Computed values

r²SCAN+rVV10 gives the band of the symmetric N-C stretch of CH3 bonded to N (mixed with the rock of CH3 bonded to N; 3 modes per cell) at the reacting site after the step B-O-H* + Hf(NMe2)4 → B-O-Hf(NMe2)3* + HNMe2 (earlier: BCl3 binds at O-H and loses Cl as HCl, then H2O replaces the grafted group's Cl with OH, releasing HCl (twice)) on α-cristobalite SiO2(101) with 4.9 single silanols per nm² (1.6 nm² cell) (remark: the product may have lower forms) an average length of the stretching bonds of 1.451 Å, an interatomic force constant along the bond axis, from the Cartesian Hessian of 20.1 eV/Å² and a portion of the band attributable to the stated motion of 67 %.